Calculated properties

PET-OMAD-S (machine-learned potential) gives NiAs-type AuSn (+3% biaxial strain in the (11-20) plane, other dimensions held) an energy relative to the unstrained structure of 21.75 meV atom⁻¹ and an average in-plane stress (tensile positive) of 4.826 GPa. DFT (PBEsol) gives B2NP (P-4m2, tetragonal) (+1% uniaxial strain along [001], other dimensions held) an energy relative to the unstrained structure of 1.308 meV atom⁻¹ and a σ_uniaxial (tensile > 0) of 4.991 GPa. PET-OMat-S (machine-learned potential) predicts that zincblende aluminium antimonide (+2.25% uniaxial strain along [111], other dimensions held) has an energy relative to the unstrained structure of 4.508 meV atom⁻¹ and a σ_uniaxial (tensile > 0) of 2.081 GPa. PET-OMat-S (machine-learned potential) gives ScInN2 (R3m) (+2.25% uniaxial strain along [11-20], other dimensions held) an energy relative to the unstrained structure of 5.020 meV atom⁻¹ and a σ_uniaxial (tensile > 0) of 4.566 GPa.